Computed values

| Compound | Space group | Case | Theory | Remark | Result |
|---|---|---|---|---|---|
| dissociation of gaseous W(CO)4(PH3) into W(CO)3(PH3) and CO | - | - | ωB97M-V//ωB97X-D3(BJ) | not checked against measurements | 0 K bond dissociation energy 1.85 eV |
| product complex of the gas-phase ligand exchange Rh(C2H4)2Cp + AlH3 → RhH(C2H4)2 + AlH2Cp | - | singlet state | ωB97X-D3(BJ) | - | Rh-C bond length (bond that breaks during the reaction) 3.27 angstrom; MBO of the Rh–C bond that breaks in the reaction 0.07; Al-H bond length (bond that breaks during the reaction) 1.82 angstrom; MBO of the Al–H bond that breaks in the reaction 0.45; Rh–H separation for the bond created by the reaction 1.66 angstrom; rhodium-hydrogen bond order from Mayer analysis for the bond that the reaction forms 0.50 |
| the reaction Ru(C6H6)(chd)* → Ru(C6H6)* + chd* on Ru(10-15) | - | chd: 1,3-cyclohexadiene | r2SCAN+rVV10//rev-vdW-DF2 | the same calculation in rev-vdW-DF2 missed its lab check; the barrier may be too low, as DFT didn't follow the whole path; DFT didn't follow the whole path | ETS − EIS, with the adsorbed reactant as initial state 0.41 eV; ETS − E(gas-phase reactant) -4.27 eV |
| a-Si3N4 with 4.3 NH2/nm² and 4.3 NH/nm² | - | etch step (*N)2(*NH)Si(NH2) + HF(g) → (*N)2(*NH)SiF + NH3(g) (HF replacing NH2), Si site with initial Si-N bond lengths of 1.71, 1.71, 1.81 and 1.85 Å, cleavage of the 1.71 Å bond, 1.16 nm² surface cell | transition-state theory on r2SCAN+rVV10 | this method missed its lab check on barriers; its edge-sharing tetrahedra may be unusually reactive; one patch of a glass that a learned potential made; one site of one small amorphous model; other bonds change too; the surface is metastable, as it has a lower form | log10 of the rate of passage through the TS in s⁻¹ per free site from the gas-phase reactant at 1 Torr and 250 °C 0.1; log10 of the rate of passage through the TS in s⁻¹ per free site from the gas-phase reactant at 1 Torr and 600 °C 0.9 |
| N(CH3)2 adsorbed on the Hf/N termination of HfN(100) | - | - | rev-vdW-DF2 | the program warned about an electronic state | q_ads (Bader) -0.64 e; ΔΦ upon adsorption (1 adsorbate per 1.03 nm²) 0.06 eV; harmonic ν_max of the adsorbate 2896 1/cm |
| initially bare TiN(100), then modified (N replaced by 3 Cl: 1.4 per nm²) | - | recoil ejection of Cl from the surface, topmost Cl, bonded to 1 surface Ti atom, initial velocity along the outward normal, 0.71 nm² supercell, T = 0 K | RPBE on r2SCAN geometries | not checked against measurements | unrelaxed removal energy of neutral Cl (all atoms fixed) 3.83 eV |
| Ta(SO4)(OH)3(H2O)2(aq) + H⁺ + HSO4⁻ = Ta(SO4)2(OH)(H2O)3(aq) + H2O | - | ligand, in any protonation state: sulfate | ωB97M-V/C-PCM//B3LYP-D4 with no outer waters and a literature proton hydration energy | not checked against measurements, and ωB97M-V/SMD's mean absolute error on binding constants is 8.1 log units | log Keq at 25 °C -11.8 |
| [CrO2F2] in aqueous solution | - | tetrahedral shape, 2S + 1 = 1 | ωB97M-V/SMD//B3LYP-D4 with no outer waters | - | Cr IAO atomic charge 1.61 e; mean IAO ligand charge ⟨q(F)⟩ -0.46 e; IAO charge q(O_oxo), mean per ligand -0.35 e |
| Ge | Fd-3m | cleavage through a sheet of interstitial H in the (111) plane, 7.16 H per nm² or 1 per primitive cell of the plane, neutral cell, cut between atomic planes 2.46 Å apart | r2SCAN | the electronic state may change as the cut opens; the guests' form in the crystal is probably only metastable; on a k-mesh that may miss the band edges | calculated Eg with the two halves rigidly pulled apart by 2.2 Å 0.00 eV |
| zirconium trialuminide (Al3Zr) | I4/mmm, tetragonal | O atoms randomly occupying interstitial sites, D0₂₃-type, 2.9 for every 100 host lattice sites, no phonons, directionally averaged | LDA + Kubo-Greenwood on PBEsol geometries | not checked against measurements | ρ_res 84.6 μΩ cm; residual resistivity per unit defect concentration 29 μΩ cm per % of sites |
| a-InGaZnO (In:Ga:Zn = 1:1:4) | - | Ga atom (neighbours O at 1.79, 1.82 and 1.87 Å; H at 1.77 Å; nearest metal In at 3.18 Å; 1.77 Å from the defect) at an O vacancy holding two H (charge +2; as one H on metal and a hydroxyl; the missing O was bonded to 2 Ga and 1 Zn; nearest metals Ga at 1.8 Å, Zn at 1.9 Å, Ga at 2.0 Å, Ga at 3.2 Å and Ga at 3.4 Å) | HSE06 ΔSCF on r2SCAN geometries | not checked against measurements; a learned potential made the glass; without the cell's charged background, about 0.2 eV higher per unit of positive charge | Ga 2p core-level binding energy shift relative to the Ga average in the defect-free film 0.47 eV |
| gas-phase dissociative electron attachment e⁻ + MgCl(OMe) → MgCl⁻ + OCH3 | - | - | CCSD(T)//ωB97X-D3(BJ) | not checked against measurements | thermodynamic threshold (T = 0 K) 2.57 eV |